{"formula": "W(110) (clean surface)", "case": "surface W atom (bonded to 10 W, and to F of the adsorbate; 0.1 Å above the adsorbate-free surface's top heavy atom) beside intact adsorbed HF, adsorption density 0.88 nm⁻²", "xc": "PBEsol ΔSCF on r2SCAN+rVV10 geometries", "remark": "its lab check passed, but had no case like this; at best metastable, as a reacted form is lower", "EB(W 4f7/2) (EF = 0, calibrated to one experimental line) [eV]": 31.34, "W 4f7/2 relative binding energy (substrate line set to zero) [eV]": -0.05}